{"formula": "tetragonal Ag₂AuY₃", "sg": "P4/mmm", "case": "(001) slab, top layer Ag, then Y", "xc": "DFT-r2SCAN", "electron work function [eV]": 4.06}